- C₁₄H₁₂O₈S₄ (space group P1̄), +0.5% axial strain in the [001] direction: HSE06+D3(BJ) computed minimum direct energy gap 1.601 eV, orientationally averaged effective hole mass (harmonic average) 2.166 m₀
- HfFeZn₄ (space group F4̄3m): hybrid DFT (HSE06) computed minimum direct energy gap 0.240 eV
- Mg₂LuSbO₆ (space group R3), same cell size and shape as Mg₂ScSbO₆: DD-PBE0 computed minimum direct energy gap 6.493 eV
- stannite Cu2ZnSiTe4 (space group I-42m), +2.4% biaxial strain in the (001) plane, other dimensions held: hybrid DFT (HSE06) computed minimum direct energy gap 1.007 eV [measured: unstrained Cu2ZnSiTe4 (stannite, I-42m): band gap 1.47 eV (300 K, direct)]
- CsScTe₂ (space group Ama2), same cell size and shape as CsAlTe₂: hybrid DFT (HSE06) computed minimum direct energy gap 2.223 eV
- Ar (space group Fm3̄m), pressure: 4 GPa: evGW0@r²SCAN computed minimum direct energy gap 14.02 eV [measured: Ar (solid, Fm-3m) at ambient pressure: band gap 14.16 eV]
- C₅FeO₅ (space group C2/c): HSE06+D3 computed minimum direct energy gap 4.939 eV
- HfTi3O8 (space group Cm), +2% biaxial strain in the (100) plane: DFT (PBEsol) computed minimum direct energy gap 2.623 eV
- GeGaPSe (space group P3m1): HSE06+D3(BJ) computed minimum direct energy gap 1.380 eV, orientationally averaged effective hole mass (harmonic average) 0.228 m₀
- BeCu₂GeS₄ (space group I4̄): SOGGA computed minimum direct energy gap 1.141 eV
- HfZr₃S₄Se₄ (space group P3m1): r²SCAN+D3(BJ) computed minimum direct energy gap 1.038 eV
- RbPbRhF₆ (space group F4̄3m), pressure: 4 GPa: HSEsol computed minimum direct energy gap 4.135 eV
- zinc-blende CdSe, +2.4% biaxial strain in (110), no Poisson relaxation: evGW0@r²SCAN computed minimum direct energy gap 1.438 eV [measured: unstrained CdSe (zincblende, F-43m): band gap 1.7 eV (300 K)]
- Lu₂GeTe (space group I4̄2d): hybrid DFT (HSE06) computed minimum direct energy gap 0.920 eV
- C₆H₁₈N₈O₆S₂ (space group P1̄): rVV10 (remark: doubtful: the cell isn't fully relaxed) computed minimum direct energy gap 2.810 eV
- TiPt₃S₃Se₅ (space group P3m1): MS0 (remark: doubtful: the gap is so narrow that the bands may be crossed or inverted) computed minimum direct energy gap 0.341 eV